Computed values

r²SCAN predicts that the (10-10) surface of RhAl6Ge2 (P-62m) (5.8 Å film) has a surface energy of 0.77 J/m².
r²SCAN predicts that the (001) surface of strontium niobium nitride (Sr₂NbN₃) (C2/c) (6.2 Å film) has a calculated band gap of 1.90 eV.
HSE gives a Ca-for-La substitution (14-fold site) in La-Ag-Pb compound La₅AgPb₃ (P6₃/mcm) (1 in 20) a substitution energy of 0.07 eV.
GGA-PBEsol predicts that Pb substituting for Al (next to 4 Al, 2 Mo and 6 Ti) in Ti4MoAl3 (Cm) (1 in 15) has a density of states within about 0.4 eV of the Fermi level of 0.839 states/eV per atom.
r2SCAN+rVV10 predicts that a neutral Co vacancy in MnCoPtZn (F-43m) (32-atom cell) has a density of states within about 0.4 eV of the Fermi level of 0.574 states/eV per atom, a spin polarisation near the Fermi level of -32.87 %, a net spin moment of the cell of 40.03 μB and a largest spin moment on one atom of 3.838 μB.
SOGGA gives lutetium scandium germanide (LuScGe₂) (Pm) a volume of 19.4 Å³ per atom.
AM05 gives a (010) film of Ta-Ru compound Ta₅Ru (about 14 Å thick ({110} on the underlying cubic axes)) a work function of 4.34 eV.
GGA-PBEsol predicts that the Ca-Zn-Cu-Al compound Ca₂Zn₂CuAl (Cmcm) has a volume of 18.8 Å³ per atom.